First-principles data

Crystal; Symmetry; System; Functional; Remark; Result
Bi2Al4O9; Pbam; Sb substituting for Bi, 1 in 4; DFT-HSE06; -; "theoretical largest gap near EF 4.014 eV; theoretical ε(lowest unoccupied) − ε(highest occupied) 4.014 eV"
Sc3SiS2; C2/m; In substituting for Sc (site 1 of 2), 1 in 15; DFT-r2SCAN; -; "unit cell dimension a 6.475 angstrom; b-axis lattice constant 11.46 angstrom; c 3.773 angstrom; doped-site bond distance d_avg, averaged over the 6 nearest neighbours 2.745 angstrom; relative change in volume per atom 1.654 %"
Ca₂PdIn (110) surface; P4/mmm; d_slab = 7.4 Å; r²SCAN+SOC; -; work function Φ 3.2 eV
CaMg₅Sc₄; P4/mmm; -; DFT-r2SCAN; -; electronic density of states near the Fermi level (within about 0.4 eV) 0.953 states/eV per atom
Ni2AuSn2; P3m1; (11-20) surface, 6.4 Å film; DFT-HSE06; -; work function Φ 4.5 eV
MnFeAl₂; -; (110)-oriented film, ~8 Å thick; BEEF-vdW; -; work function Φ 4.8 eV
UNi₄Zn; F4̄3m; point defect Co_Ni, 1 in every 16 substituted; DFT (LDA); -; electronic density of states near the Fermi level (within about 0.4 eV) 1.222 states/eV per atom
Ti₅Te (100) surface; Cmmm; d_slab = 8.1 Å; DFT-r2SCAN; -; theoretical band gap 0.0 eV
Sr₄SbTe₂Cl (100) surface; I4/mmm; d_slab = 9.8 Å; DFT-PBEsol; -; theoretical band gap 1.1 eV
zinc-blende CdTe; F4̄3m; point defect Pd_Cd, 1 in every 16 substituted; DFT-r2SCAN; doubtful; energy of substitution 1.9 eV
Cd₇ZnSe₅Te₃; Pm; point defect Cl_Se (site 2 of 5), 1 in every 10 substituted; DFT-PBEsol; -; energy of substitution 0.4 eV
SrIr2GaSn; Cmme; Bi substituting for Sn, 1 in 6; DFT-r2SCAN; -; "unit cell dimension a 6.235 angstrom; b-axis lattice constant 6.229 angstrom; c 10.70 angstrom; doped-site bond distance d_avg, averaged over the 5 nearest neighbours 2.696 angstrom; relative change in volume per atom 0.582 %"
EuVO4; I41/a; (001) surface, 11.3 Å film; DFT-r2SCAN; -; net magnetization 1.0 μB per atom
BaSr₃PBr₅; Imm2; -; MACE-MPA-0+D3(BJ) (machine-learned potential); -; bulk modulus K 29 GPa
Sn₂Ge₂Si₃; Cm; -; DFT-r2SCAN; -; "unit cell dimension a 7.145 angstrom; b-axis lattice constant 4.125 angstrom; c 23.73 angstrom"
Hf₂Ti₂Se₇Te; Pm; 2D sheet, 2L; SCAN+rVV10; -; electronic density of states near the Fermi level (within about 0.2 eV) 0.193 states/eV per atom
Sc₂In₂GaN₅; R3m; neutral point defect Ga_In (site 1 of 2), cell size N_atoms = 30; DFT-HSE06; -; "theoretical largest gap near EF 2.878 eV; theoretical ε(lowest unoccupied) − ε(highest occupied) 2.878 eV"
In₂Sn₇; P3̄1m; -; DFT-PBEsol; -; atomic volume 26 Å³/atom
RbMnP (100) surface; P4/nmm; d_slab = 13.4 Å; DFT-r2SCAN; -; largest atomic spin magnetic moment 2.980 μ_B
ZnCd2Hg2Se2Te3; Cm; -; Stillinger-Weber (force field); -; atomic volume 30 Å³/atom
HfSbSe₄; C2/m; -; optB88-vdW; -; ΔHf -0.8 eV per atom
ordered Sn₀.₁₂₅Si₀.₈₇₅; Pmm2; point defect As_Si (site 4 of 7), 1 in every 28 substituted; DFT-r2SCAN; -; energy of substitution 0.5 eV
RuPS (100) surface; P2₁/c; d_slab = 16.0 Å; HISS+SOC; -; theoretical band gap 1.2 eV
PtAuAg₂; R3̄m; -; DFT-PBEsol; -; θD from the mean sound velocity 230.6 K